DFT results

tetragonal yttrium tantalum bismuth oxide Y2TaBiO8 (I-4m2); HSE (remark: doubtful); hole mass (harmonic mean over directions): 2.050 m_e
tetragonal barium strontium scandium oxide BaSr2Sc2O6 (I4/mmm); GGA-PBEsol; volume: 15.4 Å³/atom